Computed values

r2SCAN meta-GGA predicts that a two-dimensional (2D) nanosheet of Cr₂SOBr₂ (remark: doubtful: it includes the strain energy of another functional's geometry) has a mixing enthalpy ΔH_mix with respect to CrSBr and CrOBr in the same 2D structure of 194.5 meV/atom.